Calculated properties

Ti substituting for Sn in RuSn2 in I4/mcm (1 in 16) was studied in optB88-vdW (remark: doubtful: it includes the strain energy of another functional's geometry), where its substitution energy equals -0.75 eV.